At the DFT-LDA level, WTaSe4 (C2/m, #12) (remark: doubtful: it includes the strain energy of another functional's geometry) shows a formation energy of -0.7 eV per atom.
At the PBE+D3(BJ) level, a two-dimensional crystal of Zr3HfSe8 (P-3m1, #164) (1L nanosheet) shows a formation energy of -1.2 eV per atom.
At the PET-OMat-S+D3(BJ) (machine-learned potential) level, Ga2SeS (R3m, #160) shows a formation energy of -0.6 eV per atom.
At the GGA-PBE level, AuAgCs2O2 (Fmmm, #69) (remark: doubtful: it includes the strain energy of another functional's geometry) shows a formation energy of -0.8 eV per atom.